Al₇Pd₅Y (space group Imm2, no. 44); r²SCAN; absorption of a small sphere in water (400 to 700 nm): 19 μm²/μm³; absorption of a small sphere in water (700 to 1350 nm): 4.7 μm²/μm³
GaCa₂Ge₂ (space group P4/mbm, no. 127); r²SCAN; field gradient Vzz (Ca): 1.46 ×10²¹ V/m²; field gradient's asymmetry (Ca): 0.34; quadrupole coupling size (Ca): 1.44 MHz; highest NQR line (Ca): 0.304 MHz; field gradient Vzz (Ga): -2.97 ×10²¹ V/m²; field gradient's asymmetry (Ga): 0.00
SbSF (space group Pnma, no. 62); r2SCAN+rVV10; distance to the next valence band: 0.14 eV
ZnRhKH₆ (space group P312, no. 149); r2SCAN shifted to the HSE06 gap; refractive index at long wavelengths: 1.95; electronic permittivity: 3.81; refractive index at 589 nm: 2.01; birefringence at long wavelengths: 0.209; birefringence at 589 nm: 0.247; Abbe number: 21
In₃AuPt₁₂ (space group P4/mmm, no. 123); r²SCAN; reflectance (450 nm): 59 %; reflectance (550 nm): 65 %; reflectance (633 nm): 67 %; reflectance (650 nm): 66 %
Ti2Ni3Pd3 (space group Pmmm); r²SCAN; permittivity at 633 nm (ε1): 2.6; permittivity at 633 nm (ε2): 47
ZnAgCuZr (space group F4̄3m, no. 216); r²SCAN; wavelength (dip in reflectance): 570 nm; reflectance (dip in reflectance): 41 %
alpha-titanium nitride bromide (space group Pmmn, no. 59); r2SCAN+rVV10; bulk over shear modulus: 1.39; longitudinal sound speed: 4.73 km/s; transverse sound speed: 2.86 km/s; mean sound speed: 3.17 km/s; Debye temperature: 358 K; minimum lattice thermal conductivity: 0.84 W/(m K)
Hf2FeIr (space group P4/mmm); r²SCAN; states at the Fermi level per eV per atom of its element (Hf 5d): 0.34; states at the Fermi level per eV per atom of its element (Fe 3d): 0.35; states at the Fermi level per eV per atom of its element (Ir 5d): 0.42
Ca2InAl (space group P4/mmm); r²SCAN; volume: 27.0 Å³/atom
PuBaLiBr₆ (space group P3̄1c, no. 163); r2SCAN+U; volume: 35.6 Å³/atom
Cu₃SnP₄O₁₆ (space group Pm, no. 6); r²SCAN; electrons per atom (filled shells, P 3p): 1.0; band centre from the valence band top (filled shells, P 3p): -5.73 eV; electrons per atom (filled shells, O 2p): 5.0; band centre from the valence band top (filled shells, O 2p): -3.59 eV
L21 SnVCo₂; r²SCAN; mean Bader basin volume (Co): 13.2 Å³; mean Bader basin volume (V): 10.3 Å³; mean Bader basin volume (Sn): 16.5 Å³
RbCaCoH6 (space group F-43m); r²SCAN; highest NQR line (H): 0.051 MHz
In₃AuYb₃Ge₂ (space group P6̄2m, no. 189); r²SCAN; mean Bader charge (Yb): 1.36 e; mean Bader charge (Au): -1.41 e; mean Bader charge (In): 0.04 e; mean Bader charge (Ge): -1.39 e
Zn₁₅Pd₂Mg₂ (space group R3̄m, no. 166); r²SCAN; colour CIELAB (L*): 89; colour CIELAB (a*): 0.00; colour CIELAB (b*): 1; colour CIELAB (C*): 1
UNaK₂Cl₆ (space group P2₁/c, no. 14); r2SCAN+U; mean Bader basin volume (K): 22.2 Å³; mean Bader basin volume (Na): 9.3 Å³; mean Bader basin volume (U): 21.6 Å³; mean Bader basin volume (Cl): 36.7 Å³
MoS₂Br₁₂ (space group C2/m, no. 12); r2SCAN+U+rVV10; hole mass (normal to the bc plane): 1.4 m_e; hole mass (along b): 2.2 m_e; hole mass (along c): 3.8 m_e
ZnK₂SiO₄ (space group Pca2₁, no. 29); r²SCAN; energy of formation: -2.34 eV/atom
Rh₆NbSc (space group P6̄m2, no. 187); r²SCAN; volume: 14.7 Å³/atom
TiCl₃ (titanium trichloride) (space group P3₁, no. 144); r2SCAN+U+rVV10; nearest neighbours (Ti–Cl): 2.39 Å
AlCuRhMg₃Y₃ (space group P6̄, no. 174); r²SCAN; absorption of a small sphere in water (400 to 700 nm): 21 μm²/μm³; absorption of a small sphere in water (700 to 1350 nm): 5.3 μm²/μm³
SnIn₂Au₆ (space group C2/m, no. 12); r²SCAN; plasma frequency: 6.66 eV; rms Fermi velocity: 10.6 ×10⁵ m/s; resistivity times mean free path: 12.3 ×10⁻¹⁶ Ω m²; lowest plasma frequency: 5.56 eV; highest plasma frequency: 7.35 eV; resistivity times mean free path along best axis: 10.0 ×10⁻¹⁶ Ω m²
Y2Au2In (space group P4/mbm); r²SCAN; colour CIELAB (L*): 75; colour CIELAB (a*): 11; colour CIELAB (b*): 1; colour CIELAB (C*): 11